HSE06 on r²SCAN+rVV10 geometries predicts that antipolar orthorhombic (Pbca) HfO2 with Y on 9.38% of the cation sites and V on 9.38% of the cation sites (stress-free, one quasi-random Hf26Y3V3O64 cell) (remark: not checked against measurements) has an energy of the highest filled state with respect to the polar Pca2_1 phase's, with the anions as the alignment reference of 0.03 eV and a conduction band minimum relative to that of the polar Pca21 phase (aligned at the anions) of -0.35 eV.
HSE06 on r²SCAN+rVV10 geometries gives the tetragonal (P42/nmc) phase of Hf₀.₇₅Zr₀.₂₅O₂ doped with Sr on 3.12% of cation sites, with 1.56% of the O sites vacant for charge compensation (stress-free, Hf₂₃Zr₈SrO₆₃ SQS supercell, one configuration) (remark: not checked against measurements; the tetragonal cell is distorted, and is tetragonal only on average) an energy of the highest filled state with respect to the polar Pca2_1 phase's, with the anions as the alignment reference of -0.05 eV and a conduction band minimum relative to that of the polar Pca21 phase (aligned at the anions) of 0.48 eV.
HSE06 on r²SCAN+rVV10 geometries predicts that (Y, Mo):ZrO₂, antipolar orthorhombic Pbca, Y/(all cations) = 6.25%, Mo/(all cations) = 3.12% (stress-free, Zr₂₉Y₂MoO₆₄ SQS supercell, one configuration) (remark: not checked against measurements) has an energy of the highest filled state with respect to the polar Pca2_1 phase's, with the anions as the alignment reference of -0.13 eV and a conduction band minimum relative to that of the polar Pca21 phase (aligned at the anions) of -0.06 eV.
HSE06 on r²SCAN+rVV10 geometries predicts that antipolar Pbca Hf₀.₅Zr₀.₅O₂ co-doped with 6.25% La and 3.12% Ce on the cation sublattice and charge-compensated by 1.56% vacancies on the O sublattice (stress-free, Zr₁₅Hf₁₄La₂CeO₆₃ SQS supercell, one configuration) (remark: not checked against measurements) has an energy of the highest filled state with respect to the polar Pca2_1 phase's, with the anions as the alignment reference of -0.08 eV and a conduction band minimum relative to that of the polar Pca21 phase (aligned at the anions) of -0.02 eV.
HSE06 on r²SCAN+rVV10 geometries gives tetragonal (P42/nmc) Hf0.5Zr0.5O2 with K on 6.25% of the cation sites and compensating vacancies on 4.69% of the O sites (stress-free, one quasi-random Hf15Zr15K2O61 cell) (remark: not checked against measurements; a more distorted form of the stress-free polar phase is lower; the tetragonal cell is distorted, and is tetragonal only on average) an energy of the highest filled state with respect to the polar Pca2_1 phase's, with the anions as the alignment reference of -0.11 eV and a conduction band minimum relative to that of the polar Pca21 phase (aligned at the anions) of 0.52 eV.
HSE06 on r²SCAN+rVV10 geometries predicts that Ga/V co-substituted ZrO₂ (monoclinic, P21/c) with cation fractions of 9.38% and 9.38%, respectively (stress-free, Zr₂₆Ga₃V₃O₆₄ SQS supercell, one configuration) (remark: not checked against measurements; the polar phase is strongly distorted) has an energy of the highest filled state with respect to the polar Pca2_1 phase's, with the anions as the alignment reference of 0.10 eV and a conduction band minimum relative to that of the polar Pca21 phase (aligned at the anions) of 0.27 eV.
HSE06 on r²SCAN+rVV10 geometries gives Sc/V co-substituted Hf₀.₅Zr₀.₅O₂ (monoclinic, P21/c) with cation fractions of 9.38% and 9.38%, respectively (stress-free, Hf₁₃Zr₁₃Sc₃V₃O₆₄ SQS supercell, one configuration) (remark: not checked against measurements) an energy of the highest filled state with respect to the polar Pca2_1 phase's, with the anions as the alignment reference of 0.05 eV and a conduction band minimum relative to that of the polar Pca21 phase (aligned at the anions) of 0.32 eV.
HSE06 on r²SCAN+rVV10 geometries gives monoclinic P21/c Hf₀.₅Zr₀.₅O₂ with 6.25% cation-site Pr doping and 1.56% of O sites vacant for charge compensation (stress-free, Hf₁₅Zr₁₅Pr₂O₆₃ SQS supercell, one configuration) (remark: not checked against measurements; 4f levels left out) an energy of the highest filled state with respect to the polar Pca2_1 phase's, with the anions as the alignment reference of 0.01 eV and a conduction band minimum relative to that of the polar Pca21 phase (aligned at the anions) of 0.24 eV.
HSE06 on r²SCAN+rVV10 geometries predicts that monoclinic HfO₂:(N,F) (P21/c, N on 3.12% and F on 3.12% of anion sites) (no external stress, supercell composition Hf₃₂O₆₀N₂F₂) (remark: not checked against measurements) has an energy of the highest filled state with respect to the polar Pca2_1 phase's, with the anions as the alignment reference of 0.00 eV and a conduction band minimum relative to that of the polar Pca21 phase (aligned at the anions) of -0.31 eV.
HSE06 on r²SCAN+rVV10 geometries predicts that Ca/W co-substituted HfO₂ (monoclinic, P21/c) with cation fractions of 6.25% and 6.25%, respectively (stress-free, Hf₂₈Ca₂W₂O₆₄ SQS supercell, one configuration) (remark: not checked against measurements) has an energy of the highest filled state with respect to the polar Pca2_1 phase's, with the anions as the alignment reference of 0.01 eV and a conduction band minimum relative to that of the polar Pca21 phase (aligned at the anions) of -0.09 eV.
HSE06 on r²SCAN+rVV10 geometries predicts that P42/nmc tetragonal HfO₂:(Y,H), Y on 3.12% of cation sites, H on 1.56% of anion sites (stress-free, Hf₃₁YO₆₃H SQS supercell, one configuration) (remark: not checked against measurements) has an energy of the highest filled state with respect to the polar Pca2_1 phase's, with the anions as the alignment reference of 0.05 eV and a conduction band minimum relative to that of the polar Pca21 phase (aligned at the anions) of 0.20 eV.
HSE06 on r²SCAN+rVV10 geometries predicts that Li-doped antipolar orthorhombic Pbca Hf₀.₅Zr₀.₅O₂ with 6.25% Li on the cation sites and 4.69% charge-compensating O vacancies on the O sites (stress-free, Hf₁₅Zr₁₅Li₂O₆₁ SQS supercell, one configuration) (remark: not checked against measurements; the polar phase is strongly distorted) has an energy of the highest filled state with respect to the polar Pca2_1 phase's, with the anions as the alignment reference of -0.10 eV and a conduction band minimum relative to that of the polar Pca21 phase (aligned at the anions) of -0.23 eV.